Calculations on Cs2PdI2F4 in C2/m ([010] axis strained uniaxially by +1%) with PBEsol yield a hole effective mass m_h* harmonically averaged over directions of 0.249 m₀. Experiment gives K3Bi (P63/mmc) a formation enthalpy of -54.1 kcal/mol (Na3Bi type, 298 K). Calculations on hexagonal K3Bi in P63/mmc with PBE yield an E_f of -0.4 eV per atom. With r2SCAN, we obtain for Si2CGe in P3m1 ([0001] axis strained uniaxially by -1.2%) (remark: without LO-TO splitting) a maximum zone-center phonon frequency (no LO-TO splitting) of 737 1/cm. With rev-vdW-DF2, we obtain for Sn4SSe3 in Pm a distance from tin to the closest atom in its first coordination shell of 2.638 angstrom and a maximum distance from Sn to its first-shell neighbors of 2.820 angstrom.